Mn2PBr [P3m1, trigonal] / PBEsol (remark: not the ground state) / E_form 0.0 eV per atom
PtCu4Al2 [R3m] / PBE / E_form -0.1 eV per atom
Li3Te4TaO12 [P1] / PBEsol (remark: doubtful: it includes the strain energy of another functional's geometry) / E_form -1.6 eV per atom
CuInSiO4 [I212121] / rev-vdW-DF2 (remark: doubtful: it includes the strain energy of another functional's geometry) / E_form -1.8 eV per atom